Relaxed structures from a DFT study of Ni at the coincidence interface of Ir(111) with O-terminated α-quartz SiO2(0001)

They can include metastable forms and reference structures, such as a clean host or a free molecule. Learned potentials proposed many of the starting structures, and made any amorphous part.

A periodic cell (Ir77NiO48Si20, net moment 1.3 μB), relaxed in r2SCAN with the first 25 atoms held:
146
Lattice="9.5154 2.3545 0 -6.7967 7.0634 0 0.8996 0.0481 23.8872" pbc="T T T"
Ir -0.681 1.996 0.01
Ir 1.991 2.03 0.013
Ir 4.711 2.02 0.024
Ir 7.373 2.006 0.012
Ir -2.09 4.313 0.049
Ir -0.788 6.667 0.036
Ir 4.712 6.738 0.035
Ir 0.621 4.396 0.058
Si 3.661 5.939 20.969
Si 1.976 1.242 21.064
Si 6.921 3.018 21.11
Si -1.114 5.531 21.125
O 3.867 4.544 21.793
O -5.101 6.904 21.824
O 6.925 4.425 21.892
O 2.847 6.952 21.947
O -1.066 4.178 21.991
O 1.692 2.418 22.22
O -1.355 6.789 22.16
O 6.952 1.861 22.285
Ir 4.201 4.455 23.779
Ir -5.232 6.776 23.821
Ir 6.935 4.45 23.862
Ir -2.529 6.747 23.866
Ir 2.864 6.812 23.873
Ir 3.337 1.255 2.14
Ir 4.688 3.609 2.121
Ir 7.424 3.61 2.12
Ir -4.816 5.969 2.138
Ir 0.628 5.968 2.128
Ir 1.991 8.318 2.121
Ir 0.628 1.235 2.195
Ir -0.733 3.594 2.207
Ir 2.001 3.607 2.19
Ir -2.106 5.931 2.213
Ir 6.041 5.941 2.176
Ir 3.327 5.957 2.155
Ir -0.736 8.306 2.231
Ir -2.103 2.806 4.366
Ir 0.621 2.801 4.412
Ir 3.34 2.802 4.376
Ir 6.057 2.804 4.399
Ir 8.778 2.807 4.37
Ir -3.458 5.171 4.393
Ir -0.74 5.164 4.393
Ir 1.989 5.157 4.401
Ir 4.694 5.153 4.388
Ir -4.823 7.508 4.376
Ir -2.095 7.52 4.411
Ir 0.627 7.516 4.385
Ir 3.342 7.504 4.406
Ir -0.74 2.023 6.624
Ir 1.986 2.024 6.625
Ir 4.698 2.027 6.624
Ir 7.411 2.031 6.632
Ir -2.097 4.365 6.63
Ir 0.622 4.38 6.617
Ir 3.344 4.378 6.617
Ir 6.052 4.378 6.602
Ir -6.179 6.73 6.603
Ir -3.448 6.728 6.627
Ir -0.729 6.737 6.604
Ir 1.974 6.725 6.617
Ir 4.701 6.729 6.616
Ir 0.61 1.246 8.784
Ir -0.765 3.587 8.828
Ir 4.698 3.569 8.831
Ir 7.41 3.578 8.846
Ir 0.625 5.944 8.846
Ir 6.088 5.928 8.836
Ir -4.825 5.954 8.769
Ir 1.96 8.267 8.848
Ir 3.34 1.243 8.887
Ir 1.967 3.586 8.883
Ir 3.345 5.904 8.875
Ir -2.104 5.959 8.851
Ir -0.749 8.292 8.875
Ir 8.788 2.751 10.929
Ir 1.908 0.503 10.973
Ir 0.562 2.845 10.985
Ir 3.343 2.814 11.013
Ni 6.092 2.771 10.981
Ir 4.779 5.126 10.966
Ir -3.483 5.246 10.969
Ir -0.785 5.183 10.963
Ir 2.005 5.16 11.015
Ir -2.097 7.541 11.045
Ir 0.621 7.514 11.036
Ir 3.385 7.493 10.962
Ir -2.092 2.841 11.255
O 0.337 0.25 12.684
O 4.877 7.589 12.712
O -0.598 2.706 12.802
O 5.955 5.195 12.783
O 3.365 2.831 12.957
O 1.978 5.162 12.955
O 0.694 7.495 13.009
O -2.106 7.612 13.007
Si -0.19 1.392 13.733
Si 1.026 6.138 13.832
Si 5.502 6.485 13.751
Si 4.327 1.888 13.853
O 5.62 2.746 14.307
O -0.307 5.317 14.26
O 1.043 1.828 14.648
O 8.15 3.151 14.639
O -2.837 4.847 14.581
O 4.395 5.893 14.733
O 3.576 1.436 15.213
O 1.849 6.495 15.179
Si 6.762 2.887 15.43
Si -1.446 5.107 15.38
Si 2.074 1.273 15.752
Si 3.212 5.918 15.823
O -5.011 6.79 16.115
O -1.216 3.776 16.276
O -0.02 8.62 16.338
O 6.541 4.162 16.412
O 2.99 4.422 16.38
O -1.431 6.37 16.397
O 3.604 6.884 17.044
O 1.867 2.142 17.09
Si 7.427 5.207 17.285
Si -0.647 7.478 17.298
Si 4.004 8.381 17.455
Si 2.433 3.552 17.627
O 0.606 6.845 18.11
O 2.75 9.167 18.08
O 6.412 6.068 18.19
O -1.057 2.109 18.259
O -1.729 8.095 18.335
O 1.221 4.326 18.36
O 3.647 3.25 18.638
O -4.35 5.969 18.575
Si 9.194 3.308 19.086
Si 1.222 5.752 19.13
Si -3.528 4.791 19.318
Si 4.449 2.081 19.402
O 2.753 5.954 19.614
O 0.987 1.536 19.827
O -2.219 5.471 19.963
O 8.226 2.734 20.229
O 5.645 2.809 20.181
O 3.482 1.352 20.48
O 0.325 5.752 20.458
O 5.12 6.472 20.498

A periodic cell (Ir77NiO48Si20), relaxed in r2SCAN with the first 25 atoms held:
146
Lattice="9.5154 2.3545 0 -6.7967 7.0634 0 0.8996 0.0481 23.8872" pbc="T T T"
Ir -0.681 1.996 0.01
Ir 1.991 2.03 0.013
Ir 4.711 2.02 0.024
Ir 7.373 2.006 0.012
Ir -2.09 4.313 0.049
Ir -0.788 6.667 0.036
Ir 4.712 6.738 0.035
Ir 0.621 4.396 0.058
Si 3.661 5.939 20.969
Si 1.976 1.242 21.064
Si 6.921 3.018 21.11
Si -1.114 5.531 21.125
O 3.867 4.544 21.793
O -5.101 6.904 21.824
O 6.925 4.425 21.892
O 2.847 6.952 21.947
O -1.066 4.178 21.991
O 1.692 2.418 22.22
O -1.355 6.789 22.16
O 6.952 1.861 22.285
Ir 4.201 4.455 23.779
Ir -5.232 6.776 23.821
Ir 6.935 4.45 23.862
Ir -2.529 6.747 23.866
Ir 2.864 6.812 23.873
Ir 3.337 1.253 2.141
Ir 4.691 3.611 2.122
Ir 7.424 3.607 2.12
Ir -4.815 5.971 2.139
Ir 0.627 5.969 2.128
Ir 1.992 8.319 2.123
Ir 0.629 1.231 2.196
Ir -0.733 3.588 2.204
Ir 2.008 3.608 2.187
Ir -2.108 5.932 2.215
Ir 6.043 5.942 2.176
Ir 3.329 5.959 2.155
Ir -0.737 8.304 2.232
Ir -2.1 2.806 4.37
Ir 0.63 2.806 4.399
Ir 3.343 2.802 4.378
Ir 6.058 2.805 4.395
Ir 8.781 2.809 4.375
Ir -3.462 5.17 4.402
Ir -0.739 5.157 4.38
Ir 1.986 5.162 4.396
Ir 4.695 5.154 4.389
Ir -4.821 7.515 4.387
Ir -2.087 7.514 4.423
Ir 0.629 7.516 4.385
Ir 3.344 7.505 4.405
Ir -0.741 2.023 6.627
Ir 1.985 2.027 6.628
Ir 4.7 2.03 6.619
Ir 7.416 2.031 6.624
Ir -2.093 4.369 6.632
Ir 0.626 4.384 6.613
Ir 3.346 4.379 6.624
Ir 6.052 4.382 6.6
Ir -6.177 6.728 6.606
Ir -3.448 6.729 6.636
Ir -0.727 6.746 6.613
Ir 1.981 6.723 6.622
Ir 4.701 6.728 6.62
Ir 0.616 1.248 8.787
Ir -0.753 3.591 8.831
Ir 4.672 3.574 8.842
Ir 7.427 3.582 8.825
Ir 0.631 5.938 8.83
Ir 6.093 5.937 8.832
Ir -4.826 5.951 8.777
Ir 3.328 1.232 8.886
Ir 1.967 3.593 8.882
Ir 3.335 5.898 8.892
Ir -2.103 5.951 8.853
Ir 1.986 8.244 8.855
Ir -0.74 8.269 8.867
Ir 8.787 2.768 10.941
Ir 1.905 0.5 10.977
Ir 3.33 2.82 11.011
Ir 6.096 2.782 10.957
Ir 0.567 2.863 10.978
Ir 4.788 5.127 10.972
Ir -3.478 5.242 10.974
Ir -0.765 5.196 10.959
Ir 0.639 7.503 11.036
Ir 3.391 7.48 10.97
Ni 2.009 5.158 11.056
Ir -2.089 7.534 11.056
Ir -2.101 2.875 11.272
O 0.368 0.269 12.679
O 4.851 7.594 12.707
O -0.586 2.717 12.796
O 1.903 5.113 12.846
O 5.974 5.231 12.81
O 3.346 2.824 12.956
O 0.705 7.486 13
O -2.126 7.596 13.022
Si -0.182 1.404 13.729
Si 1.017 6.084 13.769
Si 5.489 6.511 13.764
Si 4.313 1.883 13.852
O -0.347 5.317 14.22
O 5.614 2.741 14.294
O 8.146 3.149 14.61
O -2.874 4.893 14.604
O 1.034 1.842 14.664
O 4.386 5.889 14.729
O 1.829 6.422 15.132
O 3.57 1.443 15.219
Si 6.764 2.889 15.413
Si -1.458 5.125 15.368
Si 2.069 1.275 15.761
Si 3.193 5.898 15.807
O -5.021 6.79 16.111
O 6.787 1.564 16.33
O -1.227 3.789 16.259
O 6.547 4.166 16.392
O 3.004 4.405 16.384
O -1.419 6.382 16.39
O 3.56 6.888 17.019
O 1.869 2.136 17.105
Si 7.43 5.209 17.27
Si -0.64 7.489 17.291
Si 3.991 8.371 17.445
Si 2.434 3.55 17.633
O 0.609 6.857 18.112
O 2.749 9.164 18.084
O -1.045 2.11 18.237
O 6.415 6.054 18.192
O -1.726 8.106 18.326
O 1.22 4.335 18.352
O -4.356 5.946 18.558
O 3.641 3.254 18.654
Si 9.196 3.313 19.08
Si 1.222 5.758 19.127
Si -3.527 4.782 19.314
Si 4.448 2.08 19.403
O 2.753 5.957 19.614
O 0.985 1.54 19.828
O -2.221 5.469 19.962
O 8.222 2.745 20.222
O 5.641 2.805 20.188
O 3.482 1.343 20.477
O 0.324 5.752 20.455
O 5.121 6.468 20.497

A periodic cell (Ir78NiO48Si20), relaxed in r2SCAN with the first 25 atoms held:
147
Lattice="9.5154 2.3545 0 -6.7967 7.0634 0 0.8996 0.0481 23.8872" pbc="T T T"
Ir -0.681 1.996 0.01
Ir 1.991 2.03 0.013
Ir 4.711 2.02 0.024
Ir 7.373 2.006 0.012
Ir -2.09 4.313 0.049
Ir -0.788 6.667 0.036
Ir 4.712 6.738 0.035
Ir 0.621 4.396 0.058
Si 3.661 5.939 20.969
Si 1.976 1.242 21.064
Si 6.921 3.018 21.11
Si -1.114 5.531 21.125
O 3.867 4.544 21.793
O -5.101 6.904 21.824
O 6.925 4.425 21.892
O 2.847 6.952 21.947
O -1.066 4.178 21.991
O 1.692 2.418 22.22
O -1.355 6.789 22.16
O 6.952 1.861 22.285
Ir 4.201 4.455 23.779
Ir -5.232 6.776 23.821
Ir 6.935 4.45 23.862
Ir -2.529 6.747 23.866
Ir 2.864 6.812 23.873
Ir 3.317 1.259 2.135
Ir 4.666 3.618 2.112
Ir 7.405 3.612 2.118
Ir -4.833 5.974 2.136
Ir 0.604 5.975 2.124
Ir 1.971 8.325 2.113
Ir 0.605 1.24 2.192
Ir -0.753 3.596 2.202
Ir 1.982 3.609 2.182
Ir -2.129 5.935 2.203
Ir 6.021 5.945 2.172
Ir 3.309 5.962 2.154
Ir -0.763 8.312 2.225
Ir 1.928 0.456 4.37
Ir -2.148 2.815 4.363
Ir 0.583 2.814 4.401
Ir 3.294 2.808 4.366
Ir 6.009 2.813 4.383
Ir 8.731 2.819 4.364
Ir -3.506 5.183 4.384
Ir -0.787 5.166 4.38
Ir 1.938 5.173 4.376
Ir 4.645 5.164 4.382
Ir -2.142 7.526 4.401
Ir 0.576 7.522 4.371
Ir 3.289 7.518 4.389
Ir -0.81 2.043 6.623
Ir 1.915 2.036 6.62
Ir 4.63 2.042 6.602
Ir 7.341 2.047 6.613
Ir -2.167 4.387 6.603
Ir 0.551 4.393 6.607
Ir 3.271 4.391 6.601
Ir 5.981 4.395 6.581
Ir -3.519 6.747 6.62
Ir 1.895 6.747 6.592
Ir 4.631 6.748 6.605
Ir -0.807 6.751 6.588
Ir 3.268 9.102 6.584
Ir 0.531 1.27 8.788
Ir -0.844 3.607 8.839
Ir 4.597 3.596 8.772
Ir 7.332 3.62 8.83
Ir -4.915 5.976 8.774
Ir -2.193 5.979 8.837
Ir 0.522 5.969 8.825
Ir 3.213 5.957 8.809
Ir 5.966 5.984 8.802
Ir 1.862 8.313 8.793
Ir 3.239 1.249 8.883
Ir 1.879 3.598 8.876
Ir -0.838 8.306 8.865
Ir 8.665 2.822 10.938
Ir 4.581 5.174 10.91
Ir 3.238 7.506 10.902
Ir 1.818 0.503 10.972
Ir 0.454 2.848 11.025
Ir 3.256 2.824 11.025
Ir -2.249 2.889 11.039
Ir 5.967 2.872 10.956
Ir -3.599 5.22 10.959
Ir -0.872 5.186 10.951
Ir 1.888 5.176 10.986
Ir 0.526 7.54 11.04
Ir -2.182 7.541 11.055
O 9.872 2.47 12.599
O 1.99 5.169 12.929
O -4.142 5.344 12.864
O -0.005 2.722 12.967
Ni 5.197 4.161 13.024
O 0.684 7.508 13.024
O 3.738 3.002 13.057
O 6.637 5.325 13.149
O -2.146 7.566 13.063
Si 0.119 1.307 13.728
Si 1.115 6.177 13.837
Si 4.511 1.823 13.942
Si 5.891 6.604 13.914
O 5.853 2.743 14.327
O -0.156 5.363 14.426
O 1.485 1.39 14.539
O 8.428 3.19 14.701
O 4.63 5.884 14.681
O -2.703 4.992 14.984
O 2.073 6.593 15.08
O 3.886 1.52 15.394
Si 7.024 2.967 15.463
Si -1.23 5.184 15.6
Si 3.402 5.983 15.756
Si 2.364 1.229 15.851
O 6.706 4.289 16.341
O 3.145 4.495 16.323
O 6.948 1.682 16.417
O -4.602 6.801 16.392
O -0.993 3.849 16.482
O -1.199 6.468 16.561
O 1.898 2.279 16.978
O 3.733 6.95 16.992
Si -2.012 2.939 17.347
Si -0.509 7.646 17.407
Si 2.482 3.669 17.553
Si 4.086 8.41 17.55
O 2.786 9.256 17.99
O 1.263 4.495 18.216
O 6.405 6.144 18.169
O 5.111 1.173 18.34
O 0.724 7.074 18.277
O -1.119 2.131 18.392
O 3.615 3.325 18.644
O -4.475 5.943 18.833
Si 9.186 3.294 19.105
Si 1.259 5.826 19.142
Si 4.433 2.172 19.417
Si -3.531 4.767 19.394
O 2.799 5.982 19.603
O 0.978 1.53 19.833
O -2.211 5.481 19.964
O 8.216 2.663 20.221
O 5.623 2.893 20.2
O 0.335 5.699 20.444
O 3.475 1.391 20.463
O 5.175 6.382 20.566

A slab (Ir77NiO48Si20, net moment 1.8 μB), relaxed in r2SCAN with the first 25 atoms held:
146
Lattice="9.5154 2.3545 0 -6.7967 7.0634 0 0 0 35.48" pbc="T T F"
Si 3.661 5.939 15.06
Si 1.976 1.242 15.155
Si 6.921 3.018 15.202
Si -1.114 5.531 15.216
O 3.867 4.544 15.885
O -5.101 6.904 15.916
O 6.925 4.425 15.984
O 2.847 6.952 16.038
O -1.066 4.178 16.082
O 1.692 2.418 16.311
O -1.355 6.789 16.251
O 6.952 1.861 16.377
Ir 4.201 4.455 17.87
Ir -5.232 6.776 17.913
Ir 0.219 2.044 17.989
Ir 2.89 2.078 17.992
Ir 5.61 2.068 18.002
Ir 8.272 2.054 17.991
Ir -3.903 4.432 18.013
Ir -1.19 4.361 18.028
Ir 1.52 4.444 18.036
Ir 6.935 4.45 17.953
Ir -2.529 6.747 17.958
Ir 0.112 6.715 18.015
Ir 2.864 6.812 17.964
O -1.04 1.633 6.5
O 3.729 2.913 6.5
O -4.231 4.858 6.525
O 0.678 6.348 6.509
O -1.4 2.83 7.515
O -4.855 6.007 7.455
O 0.124 7.465 7.527
O 3.146 3.932 7.602
Si -0.587 1.526 8.051
Si 4.142 2.725 8.054
Si -3.881 4.878 8.106
Si 0.96 6.189 8.094
O 0.943 1.607 8.488
O 5.608 3.059 8.578
O -2.449 5.326 8.646
O 2.394 6.425 8.742
O 3.527 1.544 8.962
O 0.171 5.122 9.005
O 8.186 2.908 9.092
O 4.987 6.156 9.125
Si 2.059 1.34 9.616
Si 6.706 2.781 9.725
Si -1.279 5.022 9.71
Si 3.525 6.043 9.821
O -4.831 6.915 10.245
O -1.457 3.534 10.308
O -0.256 8.361 10.318
O 3.296 4.565 10.437
O 1.864 2.392 10.827
O 6.531 3.853 10.931
O -1.368 6.076 10.932
O 3.448 7.106 11.032
Si -2.211 2.787 11.53
Si -5.529 6.185 11.521
Si -0.685 7.405 11.543
Si 2.509 3.677 11.554
O -6.774 7.063 12.049
O 1.282 4.499 12.218
O -3.247 3.76 12.28
O 0.669 7.038 12.352
O -1.776 8.104 12.489
O -1.097 2.328 12.595
O 3.568 3.219 12.679
O -4.462 6.011 12.726
Si -0.341 1.056 13.212
Si 1.255 5.792 13.2
Si -3.583 4.847 13.436
Si 4.417 2.132 13.512
O 2.785 5.936 13.696
O 1.009 1.568 13.916
O -2.246 5.496 14.062
O 8.232 2.719 14.317
O 5.637 2.868 14.255
O 0.323 5.649 14.5
O 3.489 1.397 14.611
O 5.119 6.504 14.637
Ir -1.185 1.3 20.096
Ir 4.236 1.305 20.114
Ir 5.589 3.658 20.104
Ir -3.913 6.014 20.117
Ir 1.525 6.013 20.108
Ir 4.231 6.008 20.133
Ir 2.893 8.37 20.093
Ir 1.527 1.278 20.181
Ir -2.567 3.629 20.154
Ir 0.167 3.644 20.188
Ir 2.906 3.651 20.17
Ir -1.208 5.981 20.188
Ir 0.159 8.353 20.215
Ir -1.201 2.846 22.35
Ir 0.162 0.494 22.358
Ir 1.53 2.85 22.377
Ir 4.247 2.849 22.359
Ir 6.962 2.846 22.382
Ir -2.56 5.214 22.373
Ir 0.16 5.207 22.37
Ir 2.889 5.211 22.363
Ir 5.599 5.2 22.373
Ir -3.915 7.553 22.358
Ir -1.189 7.565 22.393
Ir 1.526 7.557 22.356
Ir 4.241 7.552 22.381
Ir 0.168 2.065 24.594
Ir 2.885 2.068 24.6
Ir 5.607 2.067 24.613
Ir 8.318 2.067 24.605
Ir -3.916 4.419 24.599
Ir -1.196 4.417 24.596
Ir 1.523 4.418 24.594
Ir 4.243 4.42 24.597
Ir 6.965 4.409 24.601
Ir -5.272 6.774 24.59
Ir -2.549 6.781 24.605
Ir 0.165 6.78 24.605
Ir 2.874 6.779 24.598
Ir -1.189 1.27 26.798
Ir 1.532 1.281 26.797
Ir 4.254 1.292 26.796
Ir -2.553 3.642 26.8
Ir 0.162 3.632 26.791
Ir 2.881 3.643 26.8
Ir 5.613 3.633 26.803
Ir -3.919 5.991 26.806
Ir -1.192 6.005 26.802
Ir 1.512 5.999 26.79
Ir 4.242 5.988 26.817
Ni 0.167 8.347 26.787
Ir 2.873 8.341 26.797
Ir 6.969 2.826 28.933
Ir -1.171 7.58 28.931
Ir 1.5 7.57 28.93
Ir 0.161 0.489 28.957
Ir -1.189 2.845 28.963
Ir 1.525 2.857 28.969
Ir 4.258 2.851 28.956
Ir -2.548 5.208 28.967
Ir 0.162 5.214 28.955
Ir 2.875 5.204 28.968
Ir 5.605 5.208 28.969
Ir -3.91 7.567 28.966
Ir 4.244 7.564 28.971

A slab (Ir77NiO48Si20, net moment 1.6 μB), relaxed in r2SCAN with the first 25 atoms held:
146
Lattice="9.5154 2.3545 0 -6.7967 7.0634 0 0 0 35.48" pbc="T T F"
Si 3.661 5.939 15.06
Si 1.976 1.242 15.155
Si 6.921 3.018 15.202
Si -1.114 5.531 15.216
O 3.867 4.544 15.885
O -5.101 6.904 15.916
O 6.925 4.425 15.984
O 2.847 6.952 16.038
O -1.066 4.178 16.082
O 1.692 2.418 16.311
O -1.355 6.789 16.251
O 6.952 1.861 16.377
Ir 4.201 4.455 17.87
Ir -5.232 6.776 17.913
Ir 0.219 2.044 17.989
Ir 2.89 2.078 17.992
Ir 5.61 2.068 18.002
Ir 8.272 2.054 17.991
Ir -3.903 4.432 18.013
Ir -1.19 4.361 18.028
Ir 1.52 4.444 18.036
Ir 6.935 4.45 17.953
Ir -2.529 6.747 17.958
Ir 0.112 6.715 18.015
Ir 2.864 6.812 17.964
O -1.038 1.633 6.499
O 3.727 2.915 6.501
O -4.232 4.86 6.527
O 0.684 6.338 6.506
O -1.4 2.83 7.513
O -4.856 6.008 7.458
O 0.127 7.458 7.518
O 3.143 3.933 7.605
Si -0.587 1.525 8.05
Si 4.14 2.726 8.055
Si -3.881 4.879 8.108
Si 0.962 6.185 8.092
O 0.941 1.608 8.49
O 5.607 3.059 8.578
O -2.448 5.327 8.646
O 2.394 6.425 8.743
O 3.526 1.544 8.961
O 0.172 5.121 9.006
O 8.184 2.907 9.09
O 4.987 6.156 9.126
Si 2.059 1.34 9.616
Si 6.705 2.78 9.725
Si -1.278 5.021 9.71
Si 3.525 6.043 9.822
O -4.831 6.915 10.245
O -1.458 3.533 10.307
O -0.257 8.359 10.316
O 3.298 4.565 10.438
O 1.865 2.392 10.827
O 6.532 3.851 10.931
O -1.368 6.074 10.933
O 3.448 7.106 11.033
Si -2.211 2.787 11.529
Si -5.529 6.185 11.521
Si -0.685 7.405 11.542
Si 2.509 3.678 11.555
O -6.774 7.063 12.049
O 1.281 4.5 12.217
O -3.248 3.759 12.28
O 0.668 7.04 12.353
O -1.778 8.106 12.487
O -1.097 2.329 12.594
O 3.566 3.219 12.681
O -4.461 6.011 12.726
Si -0.341 1.057 13.213
Si 1.255 5.793 13.2
Si -3.582 4.846 13.436
Si 4.417 2.132 13.512
O 2.784 5.936 13.696
O 1.01 1.568 13.915
O -2.246 5.496 14.062
O 8.233 2.719 14.317
O 5.638 2.867 14.254
O 0.323 5.648 14.5
O 3.489 1.396 14.612
O 5.119 6.504 14.637
Ir -1.187 1.298 20.098
Ir 4.238 1.305 20.116
Ir 5.587 3.658 20.106
Ir -3.912 6.013 20.119
Ir 1.524 6.014 20.111
Ir 4.231 6.01 20.136
Ir 2.893 8.372 20.095
Ir 1.533 1.28 20.174
Ir -2.568 3.629 20.156
Ir 0.167 3.637 20.182
Ir 2.902 3.655 20.163
Ir -1.208 5.981 20.189
Ir 0.159 8.354 20.215
Ir -1.202 2.847 22.349
Ir 0.164 0.498 22.352
Ir 1.529 2.85 22.385
Ir 6.961 2.849 22.382
Ir 4.241 2.85 22.353
Ir -2.555 5.21 22.381
Ir 0.162 5.203 22.364
Ir 2.889 5.211 22.363
Ir 5.593 5.199 22.381
Ir -3.918 7.552 22.358
Ir -1.191 7.563 22.393
Ir 1.527 7.557 22.356
Ir 4.241 7.558 22.388
Ir 0.166 2.067 24.596
Ir 2.883 2.067 24.603
Ir 5.599 2.068 24.607
Ir 8.321 2.072 24.599
Ir -3.917 4.42 24.61
Ir -1.199 4.42 24.598
Ir 1.524 4.419 24.597
Ir 4.244 4.42 24.598
Ir 6.962 4.42 24.597
Ir -5.274 6.772 24.592
Ir -2.558 6.776 24.602
Ir 0.167 6.775 24.599
Ir 2.882 6.774 24.595
Ir -1.185 1.291 26.805
Ir 1.521 1.299 26.817
Ir 4.232 1.286 26.803
Ir -2.555 3.642 26.803
Ir 0.179 3.632 26.808
Ir 2.869 3.627 26.819
Ir 5.599 3.641 26.801
Ir -3.919 5.992 26.81
Ir -1.194 5.991 26.799
Ir 1.525 5.982 26.797
Ir 4.239 5.989 26.819
Ir 0.166 8.347 26.82
Ir 2.885 8.347 26.794
Ir 0.16 0.502 28.962
Ir -1.191 2.849 28.965
Ir 4.244 2.845 28.963
Ni 1.525 2.856 28.982
Ir 6.949 2.865 28.98
Ir -2.549 5.227 28.976
Ir 0.173 5.206 28.962
Ir 2.877 5.205 28.97
Ir 5.618 5.198 28.977
Ir -1.196 7.543 28.978
Ir -3.913 7.564 28.968
Ir 1.541 7.569 28.977
Ir 4.227 7.555 28.979

A slab (Ir78NiO48Si20, net moment 1.2 μB), relaxed in r2SCAN with the first 25 atoms held:
147
Lattice="9.5154 2.3545 0 -6.7967 7.0634 0 0 0 35.48" pbc="T T F"
Si 3.661 5.939 15.06
Si 1.976 1.242 15.155
Si 6.921 3.018 15.202
Si -1.114 5.531 15.216
O 3.867 4.544 15.885
O -5.101 6.904 15.916
O 6.925 4.425 15.984
O 2.847 6.952 16.038
O -1.066 4.178 16.082
O 1.692 2.418 16.311
O -1.355 6.789 16.251
O 6.952 1.861 16.377
Ir 4.201 4.455 17.87
Ir -5.232 6.776 17.913
Ir 0.219 2.044 17.989
Ir 2.89 2.078 17.992
Ir 5.61 2.068 18.002
Ir 8.272 2.054 17.991
Ir -3.903 4.432 18.013
Ir -1.19 4.361 18.028
Ir 1.52 4.444 18.036
Ir 6.935 4.45 17.953
Ir -2.529 6.747 17.958
Ir 0.112 6.715 18.015
Ir 2.864 6.812 17.964
O -1.039 1.634 6.492
O 3.728 2.917 6.493
O -4.226 4.861 6.519
O 0.683 6.337 6.499
O -4.851 6.01 7.449
O -1.401 2.83 7.508
O 0.129 7.458 7.511
O 3.144 3.934 7.597
Si -0.588 1.525 8.043
Si 4.141 2.726 8.047
Si -3.878 4.88 8.101
Si 0.964 6.185 8.085
O 0.94 1.608 8.483
O 5.607 3.058 8.572
O -2.445 5.328 8.64
O 2.396 6.426 8.735
O 3.525 1.543 8.952
O 0.174 5.122 9.002
O 8.184 2.905 9.082
O 4.989 6.158 9.118
Si 2.059 1.341 9.609
Si 6.705 2.78 9.718
Si -1.277 5.022 9.705
Si 3.527 6.044 9.814
O -4.832 6.917 10.24
O -1.457 3.534 10.302
O -0.256 8.36 10.312
O 3.3 4.566 10.432
O 1.867 2.395 10.819
O 6.534 3.852 10.924
O -1.367 6.075 10.928
O 3.449 7.107 11.025
Si -2.209 2.787 11.524
Si 2.511 3.679 11.549
Si -5.527 6.185 11.516
Si -0.684 7.406 11.539
O -6.772 7.062 12.048
O 1.284 4.501 12.213
O -3.245 3.758 12.278
O 0.668 7.039 12.349
O -1.775 8.106 12.485
O -1.094 2.327 12.588
O 3.568 3.219 12.676
O -4.459 6.009 12.72
Si -0.341 1.056 13.21
Si 1.255 5.793 13.197
Si -3.582 4.845 13.433
Si 4.418 2.132 13.509
O 2.784 5.936 13.696
O 1.009 1.568 13.915
O -2.246 5.495 14.062
O 8.232 2.72 14.315
O 5.637 2.867 14.253
O 0.322 5.647 14.497
O 3.488 1.397 14.609
O 5.119 6.504 14.634
Ir -1.187 1.299 20.098
Ir 4.238 1.305 20.116
Ir 5.588 3.657 20.108
Ir -3.913 6.014 20.117
Ir 1.523 6.013 20.111
Ir 4.23 6.007 20.134
Ir 2.892 8.371 20.095
Ir 1.532 1.28 20.174
Ir -2.566 3.632 20.155
Ir 0.165 3.639 20.184
Ir 2.9 3.654 20.165
Ir -1.206 5.982 20.191
Ir 0.16 8.353 20.215
Ir 0.164 0.496 22.354
Ir -1.205 2.845 22.353
Ir 1.53 2.848 22.382
Ir 6.959 2.849 22.384
Ir 4.242 2.851 22.355
Ir -2.561 5.213 22.374
Ir 0.16 5.202 22.369
Ir 2.893 5.209 22.367
Ir 5.597 5.199 22.375
Ir -3.919 7.553 22.359
Ir -1.192 7.566 22.395
Ir 1.528 7.557 22.357
Ir 4.241 7.552 22.381
Ir 0.17 2.069 24.591
Ir 2.885 2.066 24.603
Ir 5.601 2.066 24.61
Ir 8.319 2.073 24.599
Ir -3.918 4.418 24.602
Ir -1.194 4.422 24.598
Ir 1.518 4.42 24.595
Ir 4.24 4.42 24.604
Ir 6.963 4.422 24.6
Ir -5.274 6.773 24.594
Ir -2.559 6.768 24.596
Ir 0.168 6.771 24.598
Ir 2.877 6.778 24.59
Ir -1.204 1.286 26.802
Ir 1.525 1.282 26.807
Ir 4.248 1.285 26.8
Ir -2.56 3.634 26.805
Ir 0.159 3.632 26.808
Ir 2.89 3.637 26.812
Ir 5.599 3.638 26.822
Ir -3.918 5.99 26.809
Ir -1.193 5.997 26.81
Ir 1.531 5.992 26.797
Ir 4.242 5.984 26.819
Ir 2.883 8.349 26.797
Ir 0.161 8.353 26.823
Ir 0.167 0.498 28.973
Ir 4.189 2.813 29.012
Ir 7.018 2.829 29.015
Ir -1.187 2.857 28.975
Ir 1.524 2.859 28.982
Ir -2.552 5.212 28.978
Ir 0.166 5.204 28.975
Ir 2.868 5.208 28.98
Ir 5.601 5.271 29.015
Ir -1.193 7.546 28.979
Ir -3.914 7.559 28.976
Ir 1.528 7.56 28.977
Ir 4.238 7.563 28.98
Ni 5.6 3.635 30.811
